First-principles data

Q: What does GGA-PBE give for ordered Hf0.25Zr0.75O2 [I-42m]?
A: The V/N is 11.5 Å^3/atom.